Computed values

| Compound | System | Functional | Remark | Mo 3d5/2 core-electron binding energy (CEBE) from E_F on a scale anchored to one measured line [eV] |
|---|---|---|---|---|
| (111)-oriented TiN with O on every N site of the next growth layer and H attached to one of every three such O atoms | Mo atom (in ClMoO2; bonded to 2 O and Cl, and to O of the surface) of the adsorbed product of the step O-H* + MoO2Cl2 → O-MoO2Cl* + HCl, surface concentration Γ = 1.08 nm⁻² | PBEsol ΔSCF on r2SCAN+rVV10 geometries | its lab check passed, but had no case like this; an idealized termination; its calibration, in a metal, may not carry over; the product may have lower forms; less sure for a transition metal in a compound | 230.29 |